Computed values

orthorhombic Ti2RuCN2 (#44)
functional: r2SCAN
electronic density of states near the Fermi level (within about 0.4 eV): 0.178 states/eV per atom

tetragonal LaIrSi3 (#107), neutral missing Si atom (4-fold site), cell size N_atoms = 25
functional: PBE
electronic density of states near the Fermi level (within about 0.4 eV): 0.357 states/eV per atom

monoclinic TiTaSi4 (#5), Ga-for-Si substitution (site 4 of 4), 1 out of 20
functional: PBEsol
electronic density of states near the Fermi level (within about 0.4 eV): 0.381 states/eV per atom

ThAu2Al2 (Cmme)
functional: PBEsol
electronic density of states near the Fermi level (within about 0.4 eV): 0.420 states/eV per atom

trigonal Ti3Co3Ge2Si (#143), neutral missing Ge atom (next to 3 Co and 6 Ti), cell size N_atoms = 27
functional: r2SCAN
electronic density of states near the Fermi level (within about 0.4 eV): 0.614 states/eV per atom

Mo2V2SeTe7 (P3m1)
functional: rVV10
electronic density of states near the Fermi level (within about 0.4 eV): 0.400 states/eV per atom
spin polarisation of the electronic states near the Fermi level: -8.99 %
largest on-site spin moment: 0.945 Bohr magnetons

PtSe2, Bi-for-Pt substitution in a sheet, 25% Bi doping
functional: PBEsol
electronic density of states near the Fermi level (within about 0.4 eV): 0.214 states/eV per atom

Zn2Al5 (C2/m), Sn substituting for Zn, under +1.5% of biaxial strain in the (001) plane ({311} on the underlying cubic axes), 1 in 10
functional: r2SCAN
electronic density of states near the Fermi level (within about 0.4 eV): 0.341 states/eV per atom

tetragonal NiCo2S4 (#141), Pt-for-Co substitution, 1 out of 8
functional: r2SCAN
electronic density of states near the Fermi level (within about 0.4 eV): 0.508 states/eV per atom

Li4Pt4ZnGa7 (Fd-3m), far pair
functional: PBEsol
remark: doubtful
electronic density of states near the Fermi level (within about 0.4 eV): 0.240 states/eV per atom
defect–defect interaction energy (negative if attractive): -0.035 eV

hexagonal Ti2Ga (#194), neutral missing Ti atom (14-fold site), cell size N_atoms = 36
functional: PBEsol
electronic density of states near the Fermi level (within about 0.4 eV): 1.010 states/eV per atom

Pt4S2Se5Te (Cm), As substituting for S (site 1 of 2), 25% As
functional: PBE+D3(BJ)
remark: doubtful: the average over energy may be far from the value at the Fermi level itself, and can even change the other way
electronic density of states near the Fermi level (within about 0.4 eV): 0.258 states/eV per atom

CuInSe2 (R3m)
functional: PBEsol
electronic density of states near the Fermi level (within about 0.4 eV): 0.151 states/eV per atom

C4AsP3Te2, free-standing 2D crystal
functional: PBEsol
electronic density of states near the Fermi level (within about 0.4 eV): 0.226 states/eV per atom
enthalpy of mixing from the two-dimensional end members C2As2Te and C2P2Te of the same structure type: -0.013 meV atom⁻¹

WMoSi4 (Cmmm)
functional: rSCAN
electronic density of states near the Fermi level (within about 0.4 eV): 0.098 states/eV per atom

hexagonal Li2CSe3 (#193), B-for-C substitution, 16.7% B doping
functional: r2SCAN
remark: doubtful
electronic density of states near the Fermi level (within about 0.4 eV): 0.169 states/eV per atom

orthorhombic AgCuAl (#44), Cd-for-Al substitution, 11.1% Cd doping
functional: LDA
electronic density of states near the Fermi level (within about 0.4 eV): 0.233 states/eV per atom

rhombohedral ZrNbCN (#160), B-for-C substitution, 25% B doping
functional: revTPSS
electronic density of states near the Fermi level (within about 0.4 eV): 0.326 states/eV per atom

tetragonal Cu4SbAs (#99)
functional: optB88-vdW
electronic density of states near the Fermi level (within about 0.4 eV): 0.312 states/eV per atom

Mo3Ir (P42/mmc), Ta substituting for Mo (site 2 of 2), under -1.2% of biaxial strain in the (001) plane, 1 in 24
functional: PBEsol
electronic density of states near the Fermi level (within about 0.4 eV): 1.033 states/eV per atom

orthorhombic MgHf2Zr (#25), neutral antisite Zr on the Hf sublattice (site 3 of 4), cell size N_atoms = 24
functional: PBE
electronic density of states near the Fermi level (within about 0.4 eV): 1.017 states/eV per atom

KMo2AgC2 (P-6m2)
functional: LDA
electronic density of states near the Fermi level (within about 0.4 eV): 0.693 states/eV per atom

orthorhombic ThSb2 (#67), neutral B interstitial defect, 24-atom supercell at +1.5% (110) epitaxial strain
functional: PBEsol
electronic density of states near the Fermi level (within about 0.4 eV): 0.374 states/eV per atom

orthorhombic TiNbGe4 (#22)
functional: WC
electronic density of states near the Fermi level (within about 0.4 eV): 0.357 states/eV per atom

trigonal Pt6Se5STe6 (#157)
functional: PBE+D3(BJ)
remark: doubtful
electronic density of states near the Fermi level (within about 0.4 eV): 0.363 states/eV per atom

Ba2FeNbO6 (P4/mmm), neutral O vacancy (next to 1 Fe and 1 Nb), 30-atom cell
functional: r2SCAN
remark: not the ground state
electronic density of states near the Fermi level (within about 0.4 eV): 0.165 states/eV per atom
spin polarisation of the electronic states near the Fermi level: -50.47 %
net spin magnetisation per cell: 12.5 Bohr magnetons
largest on-site spin moment: 3.660 Bohr magnetons

trigonal Si4Ge3C (#156)
functional: GFN1-xTB (tight binding)
electronic density of states near the Fermi level (within about 0.4 eV): 0.085 states/eV per atom

tetragonal Hf3ZrN4 (#139), neutral C interstitial defect, cell size N_atoms = 32
functional: PBE
electronic density of states near the Fermi level (within about 0.4 eV): 0.286 states/eV per atom

tetragonal Zn4ZrSb2As2 (#123)
functional: r²SCAN+rVV10
electronic density of states near the Fermi level (within about 0.4 eV): 0.255 states/eV per atom

trigonal Si3GeSn2 (#156)
functional: LDA
electronic density of states near the Fermi level (within about 0.4 eV): 0.073 states/eV per atom

monoclinic Co2Ni2SiGe (#6), Pt-for-Ni substitution (next to 5 Co, 2 Ge, 3 Ni and 3 Si), 25% Pt doping
functional: PBE
electronic density of states near the Fermi level (within about 0.4 eV): 0.712 states/eV per atom
spin polarisation of the electronic states near the Fermi level: -26.24 %
net spin magnetisation per cell: 1.941 Bohr magnetons
largest on-site spin moment: 0.612 Bohr magnetons

monoclinic AgAl (#6), Si-for-Al substitution (site 2 of 4), 1 out of 16
functional: PBEsol
electronic density of states near the Fermi level (within about 0.4 eV): 0.312 states/eV per atom